At the vdW-DF2 level, (benzene)(1,3-cyclohexadiene)ruthenium adsorbed on bare θ-TaN(0001), ending in Ta (intact molecule, surface coverage 1.12 nm^-2) (remark: partly dissociated, with a bond stretched by over 18%; the surface is metastable, as it has a lower form) shows a shortest bond from adsorbate Ru to surface Ta of 2.70 Å.